First-principles data

tetragonal Na₂CrO₄ (sodium chromate) (I4̄2m), (100) surface, d_slab = 13.8 Å | DFT-r2SCAN | conduction band minimum below the vacuum level 3.92 eV
tetragonal MgTaRh₂ (P4/mmm), (110) surface, d_slab = 6.4 Å | HSEsol+SOC (remark: doubtful: it includes the strain energy of another functional's geometry) | specific surface energy 2.12 J m-2
A15 chromium, point defect Ru_{Cr} (12-fold site), 1 out of 32 | DFT-HSE06 | electronic density of states near the Fermi level (within about 0.4 eV) 0.438 states/eV per atom
monoclinic Au₄Sn₂Bi₃ (C2/m), (100) surface, d_slab = 11.8 Å | DFT-r2SCAN | workfunction 4.27 eV
orthorhombic ordered Ti₅Ge₁.₅Si₁.₅ (Amm2), point defect As_{Si} (site 2 of 2), 1 out of 6 | DFT-r2SCAN | lattice parameter along the a axis 5.156 Å | b-axis lattice constant 12.99 Å | unit-cell edge length c 7.503 Å | average bond length at the dopant site (11 nearest neighbors) 2.757 Å | ΔV_atom/V_atom 0.187 %
α-ThSi2-type lanthanum digermanide, point defect As_{Ge}, 1 out of 20 | DFT (LDA) (remark: doubtful: it includes the strain energy of another functional's geometry) | ΔE_sub -0.26 eV
monoclinic Ti₄Nb₃MoFe₄ (P2/m) | MACE-MPA-0 (machine-learned potential) | formation energy per atom -0.02 eV per atom
PdAgZn2 (Fm-3m), (110) surface, 10.8 Å film | DFT-HSE06 | electronic density of states near the Fermi level (within about 0.2 eV) 0.279 states/eV per atom
tetragonal Fe₂Pt₃Ni (P4/mmm), (101) surface, d_slab = 10.4 Å | HISS | electronic density of states near the Fermi level (within about 0.2 eV) 0.328 states/eV per atom | spin polarization P close to the Fermi level -24.88 % | highest spin moment of any atom 3.520 Bohr magnetons
orthorhombic Mg₅Rh₆Bi (Cmmm) | PET-OMAD-S (machine-learned potential) | volume per atom 15.2 A^3/atom
ScNiF5 (C2/c), neutral Ni-on-Sc antisite, 28-atom cell | DFT-HSE06 (remark: not the ground state) | calculated largest gap near E_F 4.396 eV | calculated highest occupied to lowest unoccupied eigenvalue gap 0.000 eV | net spin magnetization integrated over the cell 11 Bohr magnetons | highest spin moment of any atom 1.942 Bohr magnetons
triclinic ordered Ru₂Si₀.₇₅Ge₂.₂₅ (P1) | DFT-r2SCAN | density ρ 8.630 g/cm^3 | avg. NN distance r_NN 2.386 Å | lattice parameter along the a axis 5.693 Å | b-axis lattice constant 5.712 Å | unit-cell edge length c 9.152 Å | average distance between Ge and its 2 nearest neighbours 2.413 Å